When Lu3IrO7 [P21/m] is calculated with r2SCAN, the ΔE to next VB (same spin) is 0.00 eV.

When Rb2PdI2Br2 [Pmm2] is calculated with r2SCAN+rVV10 shifted to the HSE06 gap, the refractive index along the a axis at 589 nm is 1.72, the refractive index along the b axis at 589 nm is 2.15 and the RI at 589 nm (along c) is 2.11.